With the study of a defect (r2SCAN, against HSE06's band edges), we obtain for a substitutional B impurity at the Si site in RaGeSi5N8 [Cm] a dopant's formation energy in mid-gap of 0.51 eV.
With the study of doping limits (r2SCAN, against HSE06's band edges), we obtain for Bi23IrO36 [P1] a p-type doping limit above the valence-band top of 0.56 eV.
With r2SCAN+rVV10, we obtain for ReAl2Si [P42nm] a formation energy of -0.2 eV per atom.
Calculations on AcAs [P63/mmc] with r²SCAN yield a formation energy of -1.6 eV per atom.